DFT results

crystal; system; functional; remark; quadrupole coupling C_Q of ¹⁷O [MHz]; field-gradient asymmetry η
amorphous phase of InGaZnO4 (3 K/ps quench); "O atom (neighbours Ga at 1.91 Å (which has 5 O), Ga at 1.92 Å (5 O), Zn at 1.94 Å (4 O); 2.79 Å from the defect) at an O vacancy holding one H (charge +1; as H on metal; the missing O was bonded to 1 Ga and 3 Zn; nearest metals Ga at 1.8 Å, Zn at 1.9 Å, Zn at 2.9 Å, Zn at 3.1 Å and Ga at 3.3 Å)"; r²SCAN; "such values missed their lab check; a learned potential made the glass; includes a lasting rearrangement of the glass"; 4.67; 0.53